First-principles data

## Hf2Ru5GaB2 (P4/mbm)
r2SCAN results
average net Bader charge per Hf atom: 1.74 e
average net Bader charge per Ru atom: -0.61 e
average net Bader charge per Ga atom: 0.28 e
average net Bader charge per B atom: -0.35 e

## SrPt2In7 (I4/mmm)
r2SCAN results
average net Bader charge per Sr atom: 1.24 e
average net Bader charge per Pt atom: -1.29 e
average net Bader charge per In atom: 0.19 e

## Ni3Rh4Ir (C2/m)
r2SCAN results
average net Bader charge per Ni atom: 0.23 e
average net Bader charge per Rh atom: -0.11 e
average net Bader charge per Ir atom: -0.23 e

## yttrium ruthenate (Y2Ru2O7) (Fd-3m)
r2SCAN results
average net Bader charge per Y atom: 2.27 e
average net Bader charge per Ru atom: 1.90 e
average net Bader charge per O atom: -1.19 e

## Cr2Ni3Rh4 (C2/m)
r2SCAN results
average net Bader charge per Cr atom: 0.96 e
average net Bader charge per Ni atom: -0.01 e
average net Bader charge per Rh atom: -0.47 e

## BiSb2Se4 (Cmcm)
r²SCAN+rVV10 results
average net Bader charge per Bi atom: 0.95 e
average net Bader charge per Sb atom: 0.93 e
average net Bader charge per Se atom: -0.70 e

## CaRh3Sn6 (Cmcm)
r2SCAN results
average net Bader charge per Ca atom: 1.41 e
average net Bader charge per Rh atom: -0.83 e
average net Bader charge per Sn atom: 0.18 e

## Mn2OF3 (Cmcm)
r²SCAN+U results
average net Bader charge per Mn atom: 1.79 e
average net Bader charge per O atom: -1.17 e
average net Bader charge per F atom: -0.80 e

## MgPd3 (Pmmn)
r2SCAN results
average net Bader charge per Mg atom: 1.61 e
average net Bader charge per Pd atom: -0.54 e

## Ni2O(PO4) (Pnma)
r²SCAN+U results
average net Bader charge per Ni atom: 1.46 e
average net Bader charge per P atom: 3.89 e
average net Bader charge per O atom: -1.36 e

## ZnSeO4 (Cmcm)
r2SCAN results
average net Bader charge per Zn atom: 1.47 e
average net Bader charge per Se atom: 2.99 e
average net Bader charge per O atom: -1.12 e

## brookite titania (Pbca)
r2SCAN results
average net Bader charge per Ti atom: 2.37 e
average net Bader charge per O atom: -1.18 e